DFT results

Compound & Case & Functional & Remark & ¹³⁹La Fermi contact hyperfine coupling [MHz] & Axial component T of the ¹³⁹La A-tensor (A∥ = a$_{iso}$ + 2T) [MHz] \\
\hline
A-type La$_{2}$O$_{3}$ & substitutional hafnium impurity at the lanthanum site complexed with interstitial hydrogen, charge -1, spin 1/2, about Cs symmetry, nucleus: La with 7 O at 2.33 to 2.76 Å, 4.07 Å from the atom with the most spin, mean of 2 alike & DD-PBE0 on HSE06 geometries & hardly checked against measurements for such a metal; a lower, rearranged state exists; the cell is far too small for this state; the orbital term is left out, and may be large; the isotropic part lacks core polarization & 12.0 & 0.26 \\